{"compound": "ordered MgPd5Al1.5Ga0.5", "space_group": "Amm2", "method": "r2SCAN", "formation energy [eV per atom]": -0.8}
{"compound": "Zr5C3Sn2", "space_group": "C2/m", "system": "point defect S_C (site 2 of 2), 1 of 9 replaced", "method": "HSE06", "remark": "doubtful: it includes the strain energy of another functional's geometry", "substitution energy [eV]": -0.3}
{"compound": "Ca4BiTe2Br(100) slab", "space_group": "I4/mmm", "system": "d_slab = 15.7 Å", "method": "PET-OMAD-S (machine-learned potential)", "surface energy [J/m²]": 0.3}
{"compound": "BiSO", "space_group": "I4/mmm", "method": "MACE-MPA-0 (machine-learned potential)", "formation energy [eV per atom]": -0.9}
{"compound": "ordered Mg0.25Cd0.5Hg0.25Te(11-20) slab", "space_group": "P3m1", "system": "d_slab = 11.5 Å", "method": "PBEsol", "surface energy [J/m²]": 0.2}
{"compound": "NiIn3AuAg", "space_group": "I4/mmm", "method": "optPBE-vdW", "remark": "doubtful: it includes the strain energy of another functional's geometry", "energy of mixing from NiAu4Ag and NiIn4Ag in the P4/mmm structure [meV/atom]": -14.52}
{"compound": "Ba2Ag", "space_group": "I4/mmm", "method": "r2SCAN", "density of states within about 0.2 eV of the Fermi level [states/eV per atom]": 0.936, "mean Fermi velocity [10⁵ m/s]": 3.940}
{"compound": "MnGa2O4", "space_group": "I-4", "system": "neutral Ga vacancy (site 1 of 2), 35-atom cell", "method": "HSE06", "calculated gap between filled and empty levels [eV]": 0.000, "net spin moment of the cell [μB]": 22, "largest spin moment on one atom [μB]": 4.537}
{"compound": "CuMn5S8", "space_group": "I-4m2", "method": "PBEsol+DMFT", "largest lasting moment of a d shell in the paramagnet [μB]": 3.748, "largest instantaneous moment of a d shell [μB]": 3.894}
{"compound": "Ta2VN3", "space_group": "P-6m2", "system": "point defect C_N (next to 6 Ta), 1 of 12 replaced", "method": "r2SCAN", "lattice constant a [Å]": 2.897, "lattice constant c [Å]": 8.407, "mean distance from the doped site to its 6 nearest neighbours [Å]": 2.210, "change in volume per atom [%]": 0.505}
{"compound": "U2Ir2Sn", "space_group": "P4/mbm", "system": "(100) surface, 3.8 Å film", "method": "PBEsol+SOC", "magnetic moment [μB per atom]": 0.6}
{"compound": "Pd2GeO6", "space_group": "C2/m", "system": "two-dimensional structure, 2 layers thick", "method": "HLE16", "electron affinity [eV]": 8.7}
{"compound": "VSnS4", "space_group": "Imma", "system": "point defect Sn_V^{0}, simulation box of 36 atoms", "method": "HISS", "net spin moment of the cell [μB]": 5.045, "largest spin moment on one atom [μB]": 1.828}
{"compound": "Mg5Hf3(110) slab", "space_group": "P4/mmm", "system": "d_slab = 8.8 Å", "method": "MS0", "density of states within about 0.2 eV of the Fermi level [states/eV per atom]": 0.802}
{"compound": "TiTaSi(101) slab", "space_group": "P4/nmm", "system": "d_slab = 9.6 Å", "method": "r2SCAN", "density of states within about 0.2 eV of the Fermi level [states/eV per atom]": 0.899}
{"compound": "MoReS3Te", "space_group": "Pm", "system": "sheet, 1 layer", "method": "r2SCAN+D3(BJ)", "mean distance to the nearest neighbour [Å]": 2.448, "height between the outermost atoms [Å]": 3.520, "lattice constant a [Å]": 3.208, "lattice constant b [Å]": 5.597}